Simulation summary

According to GGA-PBEsol, Nb self-diffusion along the Σ5 (210)[001] symmetric tilt grain boundary in bcc Nb (remark: the same calculation in r2SCAN missed its lab check) has an Em of the Nb vacancy along [001] of 0.63 eV, an Em of the Nb vacancy along [12̄0] of 1.48 eV and a diffusion barrier of the Nb self-interstitial along [001] of 0.02 eV.